[PBE] cubic LiF in F-43m, #216: energy of formation = -2.95 eV/atom; vs experiment: LiF (Fm-3m): formation enthalpy = -617 kJ/mol (298 K)
[PBE] orthorhombic BiGaTe2H2 in Pmm2, #25 (remark: doubtful: it includes the strain energy of another functional's geometry): energy of formation = 0.21 eV/atom
[PET-OMat-S (machine-learned potential)] monoclinic GaSb3Te6 in Cm, #8 (remark: doubtful: it includes the strain energy of another functional's geometry): energy of formation = -0.12 eV/atom
[PBEsol] vacancy-ordered double perovskite Rb2ZrCl6 in Fm-3m, #225: energy of formation = -2.02 eV/atom
[PET-MAD-S 1.6 (machine-learned potential)] orthorhombic In3GaP3Bi in Pmm2, #25: energy of formation = -0.25 eV/atom
[PET-MAD-S 1.6 (machine-learned potential)] trigonal Pb3Si5 in P3m1, #156: energy of formation = 0.32 eV/atom
[PBE+U] monoclinic Ti2Fe4O9 in Cc, #9: energy of formation = -2.37 eV/atom
[PBEsol] monoclinic MnZnSe2 in Cm, #8: energy of formation = -0.45 eV/atom
[SCAN] W2Ta2Ge3Si5 in Pm: energy of formation = -0.20 eV/atom
[r²SCAN] hexagonal NaLiTe2 in P63/mmc, #194: energy of formation = -0.81 eV/atom
[PBE] monoclinic GeSiO4 in Cc, #9: energy of formation = -2.11 eV/atom
[PET-OMAD-S (machine-learned potential)] In2NP in Cm: energy of formation = 0.03 eV/atom
[RPBE] orthorhombic MoFeIr2B2 in Pmn21, #31 (remark: doubtful: it includes the strain energy of another functional's geometry): energy of formation = -0.19 eV/atom
[PBE] monoclinic Li4SiCO6 in C2, #5: energy of formation = -2.03 eV/atom
[PET-OMat-S (machine-learned potential)] rhombohedral Cd4HgS5 in R3m, #160: energy of formation = -0.54 eV/atom
[LDA] monoclinic TiWO5 in Cc, #9 (remark: doubtful: it includes the strain energy of another functional's geometry): energy of formation = -2.80 eV/atom
[MACE-MPA-0 (machine-learned potential)] trigonal InAlN2 in P3m1, #156: energy of formation = -0.60 eV/atom
[MACE-MPA-0 (machine-learned potential)] KNa2AuO2 in I4mm: energy of formation = -1.15 eV/atom
[LDA] orthorhombic ReMoO6 in Amm2, #38: energy of formation = -2.10 eV/atom
[rSCAN] monoclinic W2Re2SeTe7 in Pm, #6 (remark: doubtful: it includes the strain energy of another functional's geometry): energy of formation = -0.12 eV/atom
[AM05] tetragonal SnGeSi14 in P-42m, #111: energy of formation = 0.04 eV/atom
[TPSS] monoclinic Ca2YNbO6 in Cc, #9 (remark: doubtful: it includes the strain energy of another functional's geometry): energy of formation = -3.05 eV/atom
[PET-MAD-S 1.6 (machine-learned potential)] monoclinic WMoP3Bi in Cm, #8: energy of formation = -0.10 eV/atom
[LAK] monoclinic Pb3ZrTi2O9 in Cm, #8 (remark: doubtful: it includes the strain energy of another functional's geometry): energy of formation = -2.69 eV/atom